| Compound | Space group | Case | Functional | Remark | Result |
|---|---|---|---|---|---|
| tetragonal AgPd<sub>2</sub>Ca<sub>3</sub> | P4/mmm | neutral calcium monovacancy (13-fold site), 24-atom supercell, elemental reference states | HSE06 | doubtful: it includes the strain energy of another functional's geometry | formation energy E<sub>f</sub> 1.87 eV |
| Ba5La3S8 | R-3m | - | PBEsol | - | electronic density of states near the Fermi level (within about 0.4 eV) 0.337 states/eV per atom |
| monoclinic NiRu<sub>5</sub>Nb<sub>4</sub> | C2/m | - | PET-OMat-S (machine-learned potential) | - | lowest zone-center optical phonon frequency (negative if imaginary) 77.34 cm^-1 |
| tetragonal MgCN<sub>2</sub> | I-42d | boron atom occupying a carbon lattice site, on 1 of 8 sublattice sites | r²SCAN | - | M<sub>tot</sub> per cell 1 μB; largest single-site spin moment (m<sub>max</sub>) 0.259 μB |